The etch step (*Ge)2(*SiCl)SiCl + HCl(g) → (*Ge)(*SiCl)SiCl2 + *GeH (HCl breaking the Si-Ge back bond; Ge in place of two of the site's Si neighbours) on Si(100)-(2×1), with one Cl on each dimer atom (1.18 nm² cell) was studied in transition-state theory on rev-vdW-DF2//r2SCAN+rVV10 (remark: r2SCAN+rVV10 missed its lab check on barriers), where its log10 of the reaction rate per free site in s⁻¹ from the gas phase at 1 Torr and 25 °C equals -20.0, its log10 of the reaction rate per free site in s⁻¹ from the gas phase at 1 Torr and 250 °C equals -10.2, its log10 of the reaction rate per free site in s⁻¹ from the gas phase at 1 Torr and 600 °C equals -4.9 and its log₁₀ of the surface reaction rate constant k (s⁻¹) from the adsorbed state at 25 °C equals -13.7.
Within transition-state theory on r2SCAN+rVV10, the reaction SiHCl3(g) → SiHCl2* + Cl* (dissociative adsorption; SiHCl2 goes to the Ge atom and Cl to the Si atom) at neighbouring atoms of two dimers in one row (bare Si and bare Ge) on otherwise H-passivated Si(001)-2×1 surface (A = 2.36 nm² per surface cell) (remark: this method missed its lab check on barriers) is found to have a log10 of the reaction rate per free site in s⁻¹ from the gas at 1 Torr and 400 °C of 1.7, a log10 of the reaction rate per free site in s⁻¹ from the gas at 1 Torr and 600 °C of 1.7, a log10 of the reaction rate per free site in s⁻¹ from the gas at 1 Torr and 800 °C of 1.7, a log10 of the reaction rate per free site in s⁻¹ from the gas at 1 Torr and 1000 °C of 1.8, a log10 k (s⁻¹) for barrier crossing from the adsorbed state, 400 °C of 10.0 and a log10 k (s⁻¹) for barrier crossing from the adsorbed state, 600 °C of 10.5.
The etch step (*N)SiF3 + FNO(g) → *N(NO) + SiF4(g) (FNO breaking the last Si-N back bond; once the site has reacted with 2 HF) on a-Si3N4 with coverages of 4.3 nm⁻² for F and 4.3 nm⁻² for NH (reaction site: Si, initial bonds to F: 1.57, 1.58 and 1.58 Å, to N: 1.67 Å, bond broken: 1.67 Å, cell area: 1.16 nm²) was studied in transition-state theory on rev-vdW-DF2//r2SCAN+rVV10 (remark: r2SCAN+rVV10 missed its lab check on barriers; a lower path may exist; its edge-sharing tetrahedra may be unusually reactive; one patch of a glass that a learned potential made; one site of one small amorphous model; the surface is metastable, as it has a lower form), where its log10 of the reaction rate per free site in s⁻¹ from the gas phase at 1 Torr and 25 °C equals -1.1, its log10 of the reaction rate per free site in s⁻¹ from the gas phase at 1 Torr and 250 °C equals -0.3, its log10 of the reaction rate per free site in s⁻¹ from the gas phase at 1 Torr and 600 °C equals 0.3, its log₁₀ of the surface reaction rate constant k (s⁻¹) from the adsorbed state at 25 °C equals 3.4, its log₁₀ of the surface reaction rate constant k (s⁻¹) from the adsorbed state at 250 °C equals 6.8 and its log₁₀ of the surface reaction rate constant k (s⁻¹) from the adsorbed state at 600 °C equals 8.6.
The etch step *Hf + *OH + HBr(g) → *Hf-Br + H2O(g) (HBr turning OH into H2O; once the site has reacted with 1 HBr) on amorphous HfO2 at zero adsorbate coverage (surface area of 1.19 nm² per cell) was studied in transition-state theory on RPBE//r2SCAN+rVV10 (remark: not checked against measurements; one patch of a glass that a learned potential made; the barrier may be largely the molecule's release from another site; the products lie above the transition state), where its log10 of the reaction rate per free site (s⁻¹) from the gas at 1 Torr and 25 °C equals -20.8, its log10 of the reaction rate per free site (s⁻¹) from the gas at 1 Torr and 250 °C equals -10.8 and its log10 of the reaction rate per free site (s⁻¹) from the gas at 1 Torr and 600 °C equals -5.3.
The etch step (*O)SiF3 + FNO(g) → *ONO + SiF4(g) (FNO breaking the last Si-O back bond; once the site has reacted with 1 HF) on a-SiO2 with 4.1 F atoms/nm² (reaction site: Si, initial bonds to F: 1.56, 1.57 and 1.57 Å, to O: 1.61 Å, bond broken: 1.61 Å, cell area: 1.45 nm²) was studied in transition-state theory on r2SCAN+rVV10 (remark: this method missed its lab check on barriers; a lower path may exist; one patch of a glass that a learned potential made; one site of one small amorphous model; the surface is metastable, as it has a lower form), where its log10 of the reaction rate per free site in s⁻¹ from the gas phase at 1 Torr and 25 °C equals -1.9, its log10 of the reaction rate per free site in s⁻¹ from the gas phase at 1 Torr and 250 °C equals -0.9, its log10 of the reaction rate per free site in s⁻¹ from the gas phase at 1 Torr and 600 °C equals -0.1, its log₁₀ of the surface reaction rate constant k (s⁻¹) from the adsorbed state at 25 °C equals 5.0 and its log₁₀ of the surface reaction rate constant k (s⁻¹) from the adsorbed state at 250 °C equals 7.2.
Within transition-state theory on HSE06-D3(BJ)//r2SCAN+rVV10, the etch step (*Ge)2(*GeH)GeH + HF(g) → (*Ge)(*GeH)GeHF + *GeH (HF breaking the Ge-Ge back bond) on H-terminated Ge(100)-(2×1) (one H per dimer atom) (simulation cell of 1.28 nm²) (remark: r2SCAN+rVV10 missed its lab check on barriers) is found to have a log10 of the reaction rate per free site in s⁻¹ from the gas phase at 1 Torr and 25 °C of -23.6, a log10 of the reaction rate per free site in s⁻¹ from the gas phase at 1 Torr and 250 °C of -12.1, a log10 of the reaction rate per free site in s⁻¹ from the gas phase at 1 Torr and 600 °C of -5.9, a log₁₀ of the surface reaction rate constant k (s⁻¹) from the adsorbed state at 25 °C of -17.5 and a log₁₀ of the surface reaction rate constant k (s⁻¹) from the adsorbed state at 250 °C of -4.8.